| formula | symmetry | system | functional | N(E) within ~0.4 eV of E_F [states/eV per atom] |
|---|---|---|---|---|
| Sc2CoPt3Si4 | P-4m2 | As_Si center (site 3 of 3), 1-in-16 replacement | DFT-PBEsol | 0.485 |